Crystal; Case; Functional; Remark; Result
α-gallium mononitride; Ga(i)–P(N), charge +1, C1 symmetry, local vibrational mode: the 3rd highest of 4 found about its light atoms, in a phonon gap; PBEsol at r2SCAN's lattice; its lab check passed, but had no case like this; harmonic vibrational frequency 396 cm-1
rock-salt magnesium monoxide; F(O)–B(Mg), charge -1, spin 1/2, about Cs symmetry, nucleus: O with 5 Mg at 1.95 to 2.05 Å, 2.82 Å from the atom with the most spin; r2SCAN on HSE06 geometries; -; "e²qQ/h for ¹⁷O 1.85 MHz; net spin within the atom's Voronoi cell 0.051 electrons"
hydroxylated bixbyite In2O3(111) with 3.4 OH per nm² in bridging sites; etch step *In + *OH + HF(g) + NH3(g) → *In-F + H2O(g) + NH3(g) (HF turning OH into H2O, with NH3 as the proton's relay), cell area 1.78 nm²; r2SCAN+rVV10; -; "calculated band gap of the thin slab before the reaction step, including surface states 1.73 eV; calculated electronic band gap of the thin slab model at the end of the step, including surface states, with any evolved gas removed 1.71 eV"
bare monoclinic HfO2(-111); recoil ejection of Hf from the surface, kick 25° from the outward normal at a random open azimuth to the Hf atom, which has 6 Hf-O bonds to the surface and lies 0.91 Å below the highest atom, 1.31 nm² cell at 0 K; r2SCAN molecular dynamics; "not checked against measurements; may be off, as the trajectory didn't conserve energy well"; threshold recoil energy at which the Hf leaves as HfO2 28.2 eV